Computed values

Y5Ru3 (space group P63/mcm) by PBEsol => shear modulus G 37 GPa, modulus of elasticity 98 GPa
Al2Ca2Ge2Te (space group P6_3/mmc, hexagonal) by r2SCAN => shear modulus G 41 GPa, modulus of elasticity 100 GPa
Be4O5Sr (space group Cmm2, orthorhombic) by r2SCAN => shear modulus G 59 GPa, modulus of elasticity 151 GPa
ZnBe3O4 (space group I-42m) by r2SCAN => shear modulus G 115 GPa, modulus of elasticity 289 GPa